Computed values

Q: What does HSE06 on r2SCAN+rVV10 geometries give for a free-standing (110) film of 6 cation layers cut from tetragonal (P42/nmc) ZrO2 (indexed on a 3.6 × 3.6 × 5.2 Å cell, with 3 H2O taken up on each face per 26 Å² cell) (remark: not checked against measurements; some molecules are loosely bound and turn easily; sensitive to the arrangement of H; the k-mesh can miss a band edge)?
A: The electron affinity (EA) based on the bulk conduction band edge, averaged over the top and bottom surfaces is 1.22 eV.

Task: estimate the one-shot HSE06 on r2SCAN+rVV10 orbitals and geometries result for a vacuum-separated Hf<sub>0.5</sub>Zr<sub>0.5</sub>O<sub>2</sub> (101) slab containing 8 cation planes and constructed from the non-centrosymmetric orthorhombic structure (space group Pca2_1) (polar axis c, Hf and Zr in alternate planes, at -3% biaxial strain, with 1 × (OH⁻ added on the positive face and H⁺ added on the negative face) per 35 Å² cell) (remark: not checked against measurements; sensitive to the arrangement of H; the k-mesh can miss a band edge).
Answer: electron affinity of the P+ face measured from the bulk E<sub>C</sub> 1.33 eV and EA (bulk band edge, negative polar face) 1.33 eV

Q: What does HSE06 on r2SCAN+rVV10 geometries give for a substrate-free HfO<sub>2</sub> film 8 cation layers thick, cut parallel to the (-101) plane of the monoclinic P21/c crystal (biaxial strain ε = -1.5%, bare surfaces) (remark: not checked against measurements; the k-mesh can miss a band edge)?
A: The electron affinity (EA) based on the bulk conduction band edge, averaged over the top and bottom surfaces is 2.05 eV.

Q: What does r2SCAN+rVV10 give for a freestanding Al<sub>2</sub>O<sub>3</sub> thin film with (100) surfaces and 6 cation layers derived from the bulk θ structure (C2/m) (indexing cell 11.8 × 2.9 × 5.6 Å, surface cell 2×1, NH<sub>3</sub> coverage per face: 1 per 33 Å²) (remark: not checked against measurements; sensitive to the arrangement of H; the k-mesh can miss a band edge)?
A: The electron affinity (EA) based on the bulk conduction band edge, averaged over the top and bottom surfaces is -1.20 eV.

Task: estimate the one-shot HSE06 on r2SCAN+rVV10 orbitals and geometries result for anatase TiO<sub>2</sub> (100) (bulk I41/amd, free-standing slab, 8 cation layers) (2×1 slab model with a 72 Å² cross section, 4 H<sub>2</sub>O added to each of its two faces) (remark: not checked against measurements; sensitive to the arrangement of H; one-shot gaps come out too wide in this compound; the k-mesh can miss a band edge).
Answer: electron affinity (EA) based on the bulk conduction band edge, averaged over the top and bottom surfaces 3.33 eV